Computed values

A substitutional phosphorus dopant in a sheet of C (3.12% P-doped) was studied in PBE, where its thickness t measured between outermost atomic centres equals 1.299 Å, its doped-site bond distance d_avg, averaged over the 3 nearest neighbours equals 1.765 Å and its relative change in area per atom equals 1.003 %.
A bromine-for-tellurium substitution (site 1 of 2) in a sheet of MoSeTe (8.33% Br-doped) was studied in r2SCAN, where its thickness t measured between outermost atomic centres equals 3.917 Å, its doped-site bond distance d_avg, averaged over the 3 nearest neighbours equals 2.583 Å and its relative change in area per atom equals -0.206 %.
An antimony-for-germanium substitution in a sheet of GeS (12.5% Sb-doped) was studied in PBEsol, where its thickness t measured between outermost atomic centres equals 2.547 Å, its doped-site bond distance d_avg, averaged over the 3 nearest neighbours equals 2.569 Å and its relative change in area per atom equals 3.055 %.
A neutral tungsten antisite on the sulfur site in a sheet of WS2 (36-atom supercell) was studied in PBE, where its thickness t measured between outermost atomic centres equals 3.502 Å, its average outward displacement of the defect's nearest neighbors equals 0.019 Å and its greatest distance moved by any host atom equals 0.098 Å.
Within r2SCAN, a cadmium-for-gallium substitution (next to 1 Ga and 3 Te) in a sheet of Ga2TeSe (5.56% Cd-doped) is found to have a thickness t measured between outermost atomic centres of 5.188 Å, a doped-site bond distance d_avg, averaged over the 4 nearest neighbours of 2.753 Å and a relative change in area per atom of -1.009 %.
Within PBEsol, a neutral Hf vacancy in a sheet of HfNbS4 (under +1% of biaxial strain in its plane, 36-atom cell) is found to have a thickness t measured between outermost atomic centres of 2.996 Å, an average outward displacement of the defect's nearest neighbors of 0.012 Å and a greatest distance moved by any host atom of 0.150 Å.
An antimony-for-titanium substitution in a sheet of TiTe2 (25% Sb-doped) was studied in LDA, where its thickness t measured between outermost atomic centres equals 3.421 Å, its doped-site bond distance d_avg, averaged over the 6 nearest neighbours equals 2.920 Å and its relative change in area per atom equals 10.46 %.
A neutral Se vacancy (3-fold site) in a sheet of Sb4SSe2Te3 (20-atom cell) was studied in PBEsol, where its thickness t measured between outermost atomic centres equals 7.234 Å, its average outward displacement of the defect's nearest neighbors equals -0.034 Å and its greatest distance moved by any host atom equals 0.120 Å.
A bromine-for-tellurium substitution (site 1 of 2) in a sheet of WTe2 (12.5% Br-doped) was studied in PBEsol, where its thickness t measured between outermost atomic centres equals 4.224 Å, its doped-site bond distance d_avg, averaged over the 3 nearest neighbours equals 2.731 Å and its relative change in area per atom equals -0.662 %.
Within PBEsol, a neutral iodine vacancy in a sheet of MgI2 (36-atom supercell) is found to have a thickness t measured between outermost atomic centres of 3.455 Å, an average outward displacement of the defect's nearest neighbors of -0.059 Å and a greatest distance moved by any host atom of 0.137 Å.
Within r2SCAN, a neutral tin antisite on the sulfur site (next to 2 Hf and 1 Sn) in a sheet of Hf2SnS6 (27-atom supercell) is found to have a thickness t measured between outermost atomic centres of 3.975 Å, an average outward displacement of the defect's nearest neighbors of 0.150 Å and a greatest distance moved by any host atom of 0.517 Å.
Within PBEsol, a gallium-for-germanium substitution in a sheet of GeS2 (8.33% Ga-doped) is found to have a thickness t measured between outermost atomic centres of 2.961 Å, a doped-site bond distance d_avg, averaged over the 4 nearest neighbours of 2.307 Å and a relative change in area per atom of -0.442 %.
An ultrathin sheet of MgAl2H8 (P-3m1) (2L) was studied in PBE+D3(BJ), where its thickness t measured between outermost atomic centres equals 12.61 Å.
A neutral germanium vacancy in a sheet of GeSb2Se2Te2 (28-atom supercell) was studied in rVV10, where its thickness t measured between outermost atomic centres equals 10.96 Å, its average outward displacement of the defect's nearest neighbors equals -0.115 Å and its greatest distance moved by any host atom equals 1.027 Å.
A neutral titanium antisite on the tellurium site in a sheet of TiSTe (supercell of 36 atoms at an in-plane biaxial strain of +1%) was studied in PBE, where its thickness t measured between outermost atomic centres equals 3.411 Å, its average outward displacement of the defect's nearest neighbors equals 0.110 Å and its greatest distance moved by any host atom equals 0.341 Å.
A neutral tellurium vacancy in a sheet of GaGeTe (24-atom supercell) was studied in PBEsol, where its thickness t measured between outermost atomic centres equals 8.251 Å, its average outward displacement of the defect's nearest neighbors equals -0.152 Å and its greatest distance moved by any host atom equals 0.534 Å.